Calculated properties

At the r2SCAN-D4//ωB97X-D3(BJ) level, the gas-phase electron-impact dissociative ionization e + NbCl5 → NbCl4⁺ + Cl + 2e (remark: not checked against measurements) shows a thermochemical threshold energy at 0 K of 10.71 eV.
According to HSE06 (relaxed in HSE06), interstitial H in amorphous InGaZnO4 (cooled at 270 K/ps) (Fermi level at the conduction band minimum, against ½H2) (remark: a learned potential made the glass; not checked against measurements) has a standard deviation over samples of the formation energy at the most stable site (charge +1) of 0.17 eV and a standard deviation over samples of the formation energy at the most stable site (charge -1, counting only the hydride at -1) of 0.19 eV.
According to rev-vdW-DF2, CH3N(CH)CHCN(CH3)CH3* + O* → CH3N(CH)CHCN(CH2)CH3* + OH* on Co(0001) has a C-H distance in the transition state (breaking bond) of 1.45 Å, a H-O distance in the transition state (forming bond) of 1.21 Å, a magnitude of the transition state's imaginary frequency (rigid slab) of 1321 cm-1, a net Bader charge on the adsorbate in the transition state of -1.71 e and a zero-point correction to the forward barrier of -0.16 eV.
At the DFT-HSE06 level, oxygen vacancy near the a-HfO2/a-In3GaZn2O8 interface (0.1 Å into the amorphous HfO2 from interface 2, at a site bonded to 2 Hf + 1 Zn, Fermi level at the VBM of amorphous In3GaZn2O8, against O2 molecules) (remark: one site in one model; a nearby site is lower; a lower state of another sort isn't counted; a lower structure may be missing; not checked against measurements) shows a formation energy (charge +2) of -2.34 eV.
At the rev-vdW-DF2 level, an adlayer of Cp on Hf/N-terminated HfN(100) (1.03 nm² cell) (remark: not checked against measurements; the program warned about an electronic state) shows a mean formation energy per adsorbate (2.9 per nm², against CH4(g) and H2(g)) of 4.28 eV and a mean formation energy per adsorbate (3.9 per nm², against CH4(g) and H2(g)) of 4.45 eV.
At the PBE0-D3(BJ)//ωB97X-D3(BJ) level, dissociative ionization of gaseous SiOF(OH) to SiOF⁺ + OH + 2e⁻ by electron impact (remark: not checked against measurements) shows a thermochemical threshold energy at 0 K of 15.37 eV.
According to HSE06 ΔSCF on r2SCAN+rVV10 geometries, a Hf atom (bonded to 4 I, and to 2 N of the surface) of intact adsorbed HfI4 on amorphous Si3N4 with 4.3 NH2 and 4.3 NH per nm² (coverage 0.86 per nm²) (remark: not checked against measurements; one small patch, and a learned potential made the glass; the surface is metastable, as it has a lower form; at best metastable, as a reacted form is lower; less sure, as electrons probably drifted into a level that the hole pulls down; less sure for a transition metal in a compound) has a core-level Hf 4f7/2 binding-energy shift (relative to Hf bonded to 4 I in gaseous HfI4) of -2.39 eV.
According to harmonic transition-state theory on RPBE//rev-vdW-DF2, Ti(NH)Cl* dissociation into TiCl* and NH* on the N/Ti-terminated TiN(100) surface (remark: the saddle has no imaginary mode on a rigid slab) has a log10 of the forward rate constant in s⁻¹ (200 °C) of -13.7, a log10 of the forward rate constant in s⁻¹ (300 °C) of -9.1, a log10 of the forward rate constant in s⁻¹ (400 °C) of -5.9 and a log10 of the backward rate constant in s⁻¹ (300 °C, per site at unit coverages) of 10.0.
According to HSE06 on r2SCAN geometries, a Zn atom (neighbours O at 1.89, 1.95 and 1.99 Å; H at 1.76 Å; nearest metal Zn at 2.77 Å; 1.76 Å from the defect) at an O vacancy holding one H (charge -1; as H on metal; the missing O was bonded to 2 In and 1 Zn; nearest metals In at 1.6 Å, In at 2.1 Å, In at 2.2 Å, Zn at 2.6 Å and Zn at 3.1 Å) in amorphous indium gallium zinc oxide with an atomic ratio of In:Ga:Zn = 3:1:1 (remark: such values missed their lab check; a learned potential made the glass; it may ionize in a larger cell; metals trap two of the electrons, and in HSE06 such forms are almost never as stable as charge +1) has a quadrupole coupling C_Q of ⁶⁷Zn of -25.3 MHz and a field-gradient asymmetry η of 0.79.
According to B2GP-PLYP-D3(BJ)//ωB97X-D3(BJ), the gas-phase dissociative electron attachment e⁻ + GeMe2(iPr) → GeMe2 + iPr⁻ (remark: not checked against measurements; a structure keeps a stray imaginary mode) has a thermochemical threshold energy at 0 K of 2.15 eV.
At the transition-state theory on optB88-vdW//r2SCAN+rVV10 level, the reaction C5H13O2Si* + H2 → C5H14O2Si + H* at a full inhibitor layer of trimethoxy(propyl)silane (bound by Si(nPr)(OMe)3 → SiC5H13O2* + CH2O* + ½ H2; 2.0 per nm²) on bare W(110) (1.48 nm² cell, gas at 10 Pa) (remark: r2SCAN+rVV10 missed its lab check on layers' densities and losses; the reference surface relaxed to a lower form) shows a Arrhenius activation energy of desorption of the gaseous product (250 °C) of 1.30 eV and a log10 of the rate constant of desorption of the gaseous product in s⁻¹ (250 °C) of 9.0.
At the PBE0-D3(BJ)//ωB97X-D3(BJ) level, the oxidative addition step Ir(acac)(CO) (g) + NH3 (g) → IrH(acac)(NH2)(CO) (g) (acac: acetylacetonate) (remark: the same calculation in ωB97M-V missed its lab check on activation energies) shows an activation enthalpy at 298 K (from separated reactants, singlet path) of -72.6 kJ/mol.
According to transition-state theory on optB88-vdW//r2SCAN+rVV10 (no better than guessing on published processes), the initial uptake of MoO2Cl2 after the inhibitor acetylacetone (enol) (100 Pa; a full layer wherever it stays) on bare TiSi2(001) (C54 phase) vs OH-terminated amorphous HfO2 (6.7 groups/nm²) (precursor at 10 Pa) (remark: r2SCAN+rVV10 missed its lab check on sticking probabilities; first steps on ideal surfaces, not a film's selectivity; one patch of a glass that a learned potential made; the limits are for a further step that takes 1 s or no time; the slab has a lower form; this approach missed its lab check on selectivity; uptake on HfO2 is rough; uptake on TiSi2(001) is rough) has a lower limit of log10 of the uptake rate on TiSi2(001) over that on HfO2 (250 °C) of 4.1 and a upper limit of log10 of the uptake rate on TiSi2(001) over that on HfO2 (250 °C) of 7.4.
At the TASK level, a dangling bond on an In atom bonded to two P and one O, close to the interface of In-terminated InP(001) with Al2O3 (0.3 Å into the InP from interface 2, the lower cation-terminated (001) face of InP against Al2O3) (remark: one site in one model; the defect moves or rebonds away from this site; the same calculation in HSE06 failed its lab check on Si and SiC) shows a transition level above valence band of InP (+1/-1) of 1.46 eV.
According to ωB97M-V/SMD//B3LYP-D4 with no outer waters, [Ta(H2PO2)(OH)4(H2O)] in aqueous solution (octahedral, singlet, ligand bound by 1 O; ligand, in any protonation state: hypophosphite) has a Wiberg bond order from Ta to the ligand's O of 0.53, a lowest Wiberg bond order from Ta to hydroxide of 0.86, a highest Wiberg bond order from Ta to hydroxide of 0.95 and a Wiberg bond order from Ta to water of 0.29.
At the PBEsol on HSE06 geometries level, Si-site Cu (CuSi) in 4H-SiC in P63mc (4H polytype, charge 0, spin 3/2, on the hexagonal site of Si, about C3v symmetry, nucleus: Si with 4 C at 1.86 to 1.89 Å, 3.09 Å from the atom with the most spin, mean of 6 alike) (remark: the isotropic part lacks core polarization) shows an isotropic ²⁹Si hyperfine coupling a of 2.24 MHz and an axial ²⁹Si hyperfine coupling b (A∥ = a + 2b) of -0.57 MHz.